Computed values

MgS3Y2 (P-3m1, no. 164), neutral vacant sulfur site (next to 6 Y), periodic cell with 24 atoms by DFT-r2SCAN -> average nearest-neighbor outward relaxation at the defect site -0.009 Å, largest displacement magnitude among host-lattice atoms 0.066 Å
scheelite-type LuO4V (I4_1/a, no. 88), calcium atom occupying a lutetium lattice site, substituted fraction x = 1/4 by DFT-r2SCAN -> net magnetic moment of the simulation cell (spin only) 1 Bohr magnetons, maximum local spin moment 0.114 Bohr magnetons